compound & system & method & remark & ground-state partial charge on Rh from Bader analysis [e] & Q$_{Bader}$ of Rh (final state, incl. core-hole charge) [e] \\
\hline
bare Rh(111) & surface Rh atom (bonded to H and 9 Rh, and to Si of the adsorbate; 0.1 Å above the adsorbate-free surface's top heavy atom) beside reacted SiH2I2 (split into SiH (on Rh), H (on Rh) and 2 × I (on Rh)), coverage 1.01 per nm² & r²SCAN on r²SCAN+rVV10 geometries & other products may be lower & -0.32 & -0.36 \\